Simulation summary

At the ωB97M-V//ωB97X-D3(BJ) level, gaseous SbOCl3 (name: trichlorooxoantimony) shows a weight of Cl-centered 3p orbitals in the relaxed anion's excess-electron orbital of 45 %, a weight of Sb-centered 5s orbitals in the relaxed anion's excess-electron orbital of 25 %, a weight of O-centered 2p orbitals in the relaxed anion's excess-electron orbital of 14 %, a weight of Sb-centered 5p orbitals in the relaxed anion's excess-electron orbital of 11 % and a √⟨r²⟩ of the excess-electron orbital at the anion's equilibrium structure of 2.3 Å. According to ωB97M-V//ωB97X-D3(BJ), gaseous Ge(SiCl3)Cl3 (name: trichloro(trichlorosilyl)germane) has a weight of Cl-centered 3p orbitals in the relaxed anion's excess-electron orbital of 45 %, a weight of Ge-centered 4s orbitals in the relaxed anion's excess-electron orbital of 24 %, a weight of Ge-centered 4p orbitals in the relaxed anion's excess-electron orbital of 23 % and a √⟨r²⟩ of the excess-electron orbital at the anion's equilibrium structure of 2.3 Å.